- Eu2Be2SiO7 [P-421m]: DFT-r2SCAN nearest-neighbour bond length d(Be–O) 1.56 Å, nearest-neighbour bond length d(Si–O) 1.63 Å, nearest-neighbour bond length d(Eu–O) 2.32 Å
- Gd$_{2}$HfN$_{3}$ [P$\bar{3}$m1, no. 164]: DFT-r2SCAN nearest-neighbour bond length d(Hf–N) 2.29 Å, nearest-neighbour bond length d(Gd–N) 2.42 Å
- ThPuO4 [R-3m]: r2SCAN+U nearest-neighbour bond length d(Pu–O) 2.36 Å, nearest-neighbour bond length d(Th–O) 2.39 Å
- Er$_{8}$CoGa$_{3}$ [P6$_{3}$mc, no. 186]: DFT-r2SCAN nearest-neighbour bond length d(Er–Co) 2.64 Å, nearest-neighbour bond length d(Er–Ga) 2.89 Å
- BaPd$_{4}$Si$_{12}$ [Im$\bar{3}$, no. 204]: DFT-r2SCAN distance between nearest silicon atoms 2.35 Å, nearest-neighbour bond length d(Pd–Si) 2.46 Å, nearest-neighbour bond length d(Ba–Si) 3.30 Å
- Ba$_{4}$EuPt$_{3}$O$_{12}$ [C2/m, no. 12]: DFT-r2SCAN nearest-neighbour bond length d(Pt–O) 1.97 Å, nearest-neighbour bond length d(Eu–O) 2.22 Å, nearest-neighbour bond length d(Ba–O) 2.75 Å
- V$_{5}$Mo$_{3}$ [Cmmm, no. 65]: DFT-r2SCAN nearest-neighbour bond length d(V–Mo) 2.58 Å, distance between nearest vanadium atoms 2.61 Å
- BiRh$_{2}$Se$_{2}$ [P2$_{1}$/m, no. 11]: DFT-r2SCAN nearest-neighbour bond length d(Rh–Se) 2.45 Å, nearest-neighbour bond length d(Bi–Rh) 2.73 Å
- NbBe$_{3}$ [R$\bar{3}$m, no. 166]: DFT-r2SCAN distance between nearest beryllium atoms 2.15 Å, nearest-neighbour bond length d(Nb–Be) 2.59 Å
- Sc$_{3}$Hf$_{2}$Sb$_{3}$ [P6$_{3}$/mcm, no. 193]: DFT-r2SCAN nearest-neighbour bond length d(Sc–Sb) 2.86 Å, distance between nearest hafnium atoms 2.89 Å
- ordered TaW$_{0.25}$Mo$_{0.75}$ [Pmmm, no. 47]: DFT-r2SCAN nearest-neighbour bond length d(Ta–Mo) 2.78 Å, nearest-neighbour bond length d(Ta–W) 2.79 Å
- Y$_{4}$SiPSe$_{2}$ [P2/m, no. 10]: DFT-r2SCAN nearest-neighbour bond length d(Y–P) 2.82 Å, nearest-neighbour bond length d(Y–Si) 2.82 Å, nearest-neighbour bond length d(Y–Se) 2.96 Å
- Y3As2Te [P-3m1]: r2SCAN+rVV10 nearest-neighbour bond length d(Y–As) 2.83 Å, nearest-neighbour bond length d(Y–Te) 3.14 Å
- K$_{3}$YPu$_{2}$S$_{6}$ [C2/m, no. 12]: r2SCAN+rVV10 nearest-neighbour bond length d(Y–S) 2.77 Å, nearest-neighbour bond length d(Pu–S) 2.81 Å, nearest-neighbour bond length d(K–S) 3.17 Å
- Ag4MgF6 [P4/mnc]: DFT-r2SCAN nearest-neighbour bond length d(Mg–F) 1.95 Å, nearest-neighbour bond length d(Ag–F) 2.45 Å
- MnTiTe$_{4}$ [P2/m, no. 10]: r2SCAN+rVV10 nearest-neighbour bond length d(Mn–Te) 2.72 Å, nearest-neighbour bond length d(Ti–Te) 2.73 Å